DFT results

formula & space group & case & theory & remark & result & lab value \\
\hline
hexagonal TiNiGa & P$\bar{6}$2m & - & r²SCAN+rVV10 & - & density 7.24 g/cc; decomposition energy ΔE$_{d}$ (compound minus competing phases) -33 meV per atom; atomisation energy per atom 4.88 eV/atom; D(E$_{F}$) 0.53 per eV per atom & - \\
ScAl(BO3)2 & R-3 & (10-14) surface & DFT (r2SCAN) & - & valence band maximum below the vacuum level 7.34 eV & - \\
tetragonal zirconium germanate & I4$_{1}$/a & - & DFT (r2SCAN) & - & formation energy per atom -2.80 eV/atom & - \\
TaWC & P3m1 & - & DFT (r2SCAN) & - & magnetization M 0.00 μB/atom & - \\
tetragonal Cu$_{2}$InBSe$_{4}$ & I$\bar{4}$ & - & DFT (r2SCAN) & - & density 5.73 g/cc; decomposition energy ΔE$_{d}$ (compound minus competing phases) 51 meV per atom; atomisation energy per atom 3.66 eV/atom & - \\
cubic Sc$_{3}$S$_{4}$ & I$\bar{4}$3d & - & DFT (r2SCAN) & - & calculated band gap 0.00 eV & - \\
monoclinic AgCd$_{2}$AlSe$_{2}$S$_{2}$ & Cm & - & r²SCAN+rVV10 & - & shear modulus μ 15 GPa; elastic modulus 41 GPa & - \\
monoclinic Pr$_{2}$Rh$_{2}$Cu & C2/c & (31$\bar{1}$) surface plane & DFT (r2SCAN) & - & surface energy σ 1.19 J/m^2 & - \\
orthorhombic Ba$_{2}$Rh$_{2}$Sn & Immm & - & DFT (r2SCAN) & - & bulk elastic modulus 46 GPa & - \\
tetragonal NaAlSi$_{2}$N$_{4}$ & I$\bar{4}$ & - & r²SCAN with the gap of HSE06, with independent particles & - & film extinction coefficient at 193 nm 0.35; Re(ñ) of the film at 193 nm 2.52 & - \\
triclinic Cu$_{2}$ZnSiTeS$_{3}$ & P1 & - & DFT (r2SCAN) & - & formation energy per atom -0.53 eV/atom & - \\
triclinic CuMg$_{2}$V$_{2}$O$_{8}$ & P$\bar{1}$ & - & r²SCAN+U & - & bulk elastic modulus 77 GPa & - \\
cubic TiV$_{2}$O$_{7}$ & Pa$\bar{3}$ & - & DFT (r2SCAN) & without LO-TO splitting & ω$_{max}$(Γ) 1049 1/cm & - \\
monoclinic PtTe$_{5}$ & P2$_{1}$/m & - & DFT (r2SCAN) & - & density 7.56 g/cc; atomisation energy per atom 3.01 eV/atom; D(E$_{F}$) 0.174 per eV per atom & - \\
monoclinic AgFeCl$_{5}$ & C2/c & (1$\bar{1}$0) surface plane & r²SCAN+rVV10 & - & valence band maximum below the vacuum level 7.58 eV & - \\
monoclinic HfGe$_{2}$O$_{6}$ & C2/c & - & AMSET (on r²SCAN's bands) & - & μ$_{e}$ in the photodiode 46.6 cm² V⁻¹ s⁻¹; μ$_{p}$ in the photodiode 2.9 cm² V⁻¹ s⁻¹ & - \\
monoclinic Ag$_{2}$AsS$_{2}$ & Pc & - & r²SCAN+rVV10 & - & bulk elastic modulus 49 GPa & - \\
La2ZrO5 & Pnma & - & DFT (r2SCAN) & - & atomic volume 16.5 Å3/atom & - \\
L21 Co$_{2}$NbSn & - & - & DFT (r2SCAN) & - & max. atomic moment 1.45 Bohr magnetons; μ$_{0M}$ 0.60 T; magnitude of the spin polarization at the Fermi level 93 %; energy of the lowest non-ferromagnetic order relative to the ferromagnetic state 85 meV per magnetic atom & saturation moment per atom 0.13 μB (L2_1) \\
orthorhombic Sr$_{2}$ThO$_{4}$ & Pbam & - & DFT (r2SCAN) & - & bulk elastic modulus 100 GPa & - \\
cubic Ho$_{3}$SnN & Pm$\bar{3}$m & - & DFT-PBEsol & - & bulk elastic modulus 102 GPa & - \\
orthorhombic Y$_{2}$FeSbO$_{7}$ & Imma & - & DFT (r2SCAN) & - & max. atomic moment 3.91 Bohr magnetons; μ$_{0M}$ 0.00 T; energy of the lowest non-ferromagnetic order relative to the ferromagnetic state -92 meV per magnetic atom & - \\
cubic Co$_{3}$Sn$_{7}$ & Im$\bar{3}$m & - & DFT (r2SCAN) & - & density 8.69 g/cc; decomposition energy ΔE$_{d}$ (compound minus competing phases) 123 meV per atom; atomisation energy per atom 3.58 eV/atom; D(E$_{F}$) 0.32 per eV per atom & - \\
trigonal DyCrTeO$_{6}$ & P$\bar{3}$1c & - & r²SCAN+U & - & formation energy per atom -2.42 eV/atom & - \\